Si(100)(2×1) with two Cl atoms per dimer (one on each Si), etch step (*Si)2(*SiCl)SiCl + Cl(g) → Si-Cl-Si, with the radical bridging the two atoms whose bond has parted (Cl• breaking the Si-Si dimer bond; doped with As; As in place of a subsurface Si, two bonds from the site), 1.18 nm² surface cell; r2SCAN+rVV10 (remark: for very heavy doping, and the dopant's effect is uncertain by about 0.1 eV); outward dipole difference per cell, μ_final − μ_initial, between the surfaces after and before the step, with any gaseous product desorbed 0.23 e Å
α-cristobalite SiO2(101) with 4.9 single silanols per nm², reaction Ta-O-H* + GaMe3 → Ta-O-GaMe2* + CH4 (next cycle's ligand exchange; following O-H* + TaCl5 → O-TaCl4* + HCl and then O-TaCl4* + H2O → O-TaCl3(OH)* + HCl and then O-TaCl3(OH)* + H2O → O-TaCl2(OH)2* + HCl and then O-TaCl2(OH)2* + H2O → O-TaCl(OH)3* + HCl and then O-TaCl(OH)3* + H2O → O-Ta(OH)4* + HCl; the grafted Ta is bonded to one O and one OH of the surface), 1.63 nm² cell; r2SCAN+rVV10 (remark: other bonds change too); surface-normal dipole of the simulation cell at the TS minus that of the surface before reaction (positive outwards) -0.04 e Å; highest occupied level of the slab relative to the vacuum level after the reaction and removal of any gaseous product -6.24 eV; lowest unoccupied orbital energy of the slab on the vacuum scale after the step, once any gaseous product has left -1.95 eV; μ_after − μ_before for the surface in this step (per cell, outward component, without any gaseous product) -0.04 e Å
Si0.5Ge0.5(100)-(2×1):H (one H per dimer atom), etch step (*Ge)(*Si)(*SiH)GeH + H2O(g) → (*Ge)(*Si)GeH(OH) + *SiH2 (H2O breaking the Ge-Si dimer bond), bond cleavage at the Ge initially bound to H (1.54 Å), Si (2.40 Å), Si (2.46 Å) and Ge (2.44 Å), the broken bond being 2.46 Å long, 1.22 nm² cell; r2SCAN+rVV10 (remark: one random arrangement of the alloy); out-of-plane dipole change per cell at the transition state (relative to the surface before reaction, positive outwards) 0.13 e Å; partial atomic charge (Hirshfeld) of the reacting Ge in the transition structure 0.16 e; partial atomic charge (Hirshfeld) of the reacting Si in the transition structure -0.03 e; partial atomic charge (Hirshfeld) of the reacting O in the transition structure -0.19 e; partial atomic charge (Hirshfeld) of the reacting H in the transition structure 0.10 e; Δμ⊥ per cell (initial surface → adsorbed products, outward positive) 0.05 e Å